Calculated properties

compound & space group & method & result \\
\hline
AuPt2 & C2/c & r2SCAN & mean interatomic distance between platinum and its 12 nearest neighbouring atoms 2.826 Å \\
MgNa2SiO4 & Pc & PBE & enthalpy of formation -2.45 eV per atom \\